- outward diffusion of H at the Nb(110) surface, 1.6 H atoms/nm², from its most stable site 2.15 to 4.3 Å deep to that up to 2.15 Å deep: rev-vdW-DF2 overall barrier (without zero-point energy) 0.34 eV, zero-point correction to the barrier -0.04 eV, rate prefactor (300 °C) 1.1e+13 s⁻¹